Computed values

Crystal, Method, Logarithmic average phonon frequency ω_log [meV], Clean-limit London penetration depth [nm], ξ_clean [nm], Relative spread of the superconducting gap Δk across the Fermi surface [%], λ × mean-squared phonon energy [meV²]
osbornite (TiN), GGA-PBEsol, 36.2, 32, 71, 41, 1252